DFT results

trigonal MoVSSe3 [P3m1], +1% (0001) biaxial strain by r²SCAN+rVV10 => average DOS within approximately ±0.2 eV of the Fermi level 0.161 states/eV per atom, spin polarization around the Fermi energy -38.36 %, maximum site-projected spin moment 1.025 μ_B
Pb7S4Se3 [R-3m] by PBE => lowest zone-center optical phonon frequency (negative if imaginary) 22.74 cm-1
BiPd [Cmc21], +1% biaxial strain in the (001) plane by r2SCAN => average DOS within approximately ±0.4 eV of the Fermi level 0.451 states/eV per atom
hexagonal LiMg [P-6m2], -1.5% (10-10) biaxial strain by PBE (remark: without LO-TO splitting) => top zone-centre optical mode 320 cm-1
hexagonal CoAl3 [P-6m2] by MEAM (force field) => C44 45.27 GPa, Poisson's ratio from the Hill-averaged bulk and shear moduli 0.350, polycrystalline P-wave velocity 6.397 km s⁻¹, transverse sound velocity vt of the polycrystalline aggregate 3.071 km s⁻¹, Debye temperature ΘD from the average sound velocity 418.3 K
KFeSSe [Cc], +2.4% biaxial strain in the (001) plane by PBEsol (remark: not the ground state) => average DOS within approximately ±0.2 eV of the Fermi level 0.477 states/eV per atom, spin polarization around the Fermi energy 42.31 %, maximum site-projected spin moment 2.263 μ_B, strain energy 3.599 meV/atom, direction-averaged in-plane stress σip (positive for tension) 0.918 GPa
hexagonal ordered InSe0.5S0.5 [P-6m2], +1% (0001) biaxial strain by PET-MAD-S 1.6+D3(BJ) (machine-learned potential) => lowest zone-center optical phonon frequency (negative if imaginary) 20.49 cm-1
GeP, two-dimensional (2D) nanosheet by HSE06 => calculated minimum direct band gap 2.551 eV
NbWS4 [P-6m2], on the lattice of NbWSe4 by r2SCAN => average DOS within approximately ±0.2 eV of the Fermi level 0.507 states/eV per atom
LiLaTa2O6 [P4/mmm] by PBEsol => formation energy per atom -2.8 eV atom⁻¹
B2 ScCu by LDA => C44 53.88 GPa, Poisson's ratio from the Hill-averaged bulk and shear moduli 0.317, polycrystalline P-wave velocity 5.417 km s⁻¹, transverse sound velocity vt of the polycrystalline aggregate 2.803 km s⁻¹, Debye temperature ΘD from the average sound velocity 371.0 K
TaSbS5 [I4mm] by PBEsol (remark: doubtful: it relaxed to a cell whose proportions differ from the given one's by over 8%) => average DOS within approximately ±0.2 eV of the Fermi level 0.434 states/eV per atom
orthorhombic MnCoPtPd [Pmmm] by MACE-MPA-0 (machine-learned potential) => modulus of rigidity (Hill average) 80.63 GPa, polycrystalline Young's modulus (Hill) 209.9 GPa, Poisson's ratio from the Hill-averaged bulk and shear moduli 0.302, polycrystalline P-wave velocity 4.823 km s⁻¹, transverse sound velocity vt of the polycrystalline aggregate 2.571 km s⁻¹, Debye temperature ΘD from the average sound velocity 353.6 K
orthorhombic HfAg5Sn2 [Pmm2] by PBEsol => mean atomic volume 19 Å³/atom
NbWMo2S8 [Pmm2], +2.4% uniaxial strain along [100] by rev-vdW-DF2 => average DOS within approximately ±0.4 eV of the Fermi level 0.299 states/eV per atom, strain energy 5.896 meV/atom, longitudinal stress in uniaxial tension (+) or compression (−) 4.423 GPa
rhombohedral ZnSiN2 [R-3m] by GLLB-SC => conduction-band effective mass 0.45 m_0
monoclinic GaSc2BN4 [Pm] by PBE => calculated minimum direct band gap 1.863 eV
trigonal TaMo3S4Se4 [P3m1] by GFN1-xTB (tight binding) (remark: doubtful: it relaxed to a cell whose proportions differ from the given one's by over 8%) => mean atomic volume 19 Å³/atom
monoclinic Mg6O5S [P2/m], uniaxial strain ∥ [010]: -2.25%, transverse dimensions constant by HSE06@PBE => calculated band gap 3.0 eV
21R-SiC [R3m] by PET-OMat-S (machine-learned potential) => formation energy per atom -0.3 eV atom⁻¹; vs measured: SiC (β, cubic, F-43m): formation enthalpy = -65.3 kJ/mol (298 K)
rhombohedral ordered AlP0.2As0.8 [R3m] by PET-MAD-S 1.6 (machine-learned potential) => formation energy per atom -0.6 eV atom⁻¹
rhombohedral Ge2Sb4Se3Te5 [R3m] by rev-vdW-DF2 => formation energy per atom 0.0 eV atom⁻¹
orthorhombic HfVH3 [Cmcm] by MACE-MPA-0 (machine-learned potential) => formation energy per atom -0.3 eV atom⁻¹
monoclinic Pt2Pd2GeSi3 [Pm], under 15 GPa by r2SCAN => mean atomic volume 14 Å³/atom